Simulation summary

When CaO3 (Aea2) (+1% biaxial strain in the (001) plane) is calculated with r²SCAN, the strain energy E_s is 0.992 meV/atom and the mean biaxial stress (tension positive) is 1.332 GPa.
We ran MACE-MPA-0 (machine-learned potential) on MgB2GeO6 (R-3) (+4.5% biaxial strain in the (11-20) plane, other dimensions held) and found that its strain energy E_s is 36.11 meV/atom and its mean biaxial stress (tension positive) is 12.32 GPa.
We ran GFN1-xTB (tight binding) on rhombohedral graphite (C) (R-3m) (-2.4% biaxial strain in the (0001) plane) and found that its strain energy E_s is 49.62 meV/atom and its mean biaxial stress (tension positive) is -40.85 GPa.
We ran GFN1-xTB (tight binding) on ordered GaP₀.₇₅As₀.₂₅ (P3m1) (-0.5% biaxial strain in the (11-20) plane) and found that its strain energy E_s is 0.485 meV/atom and its mean biaxial stress (tension positive) is -0.686 GPa.